First-principles data

Compound & Space group & Functional & Formation energy [eV/atom] & experiment \\
\hline
calcite-type CdCO₃ & - & r²SCAN & -1.51 & formation enthalpy -750.6 kJ/mol (otavite, 298 K) \\
Ag2MnF8 & C2/m & r2SCAN+U & -1.84 & - \\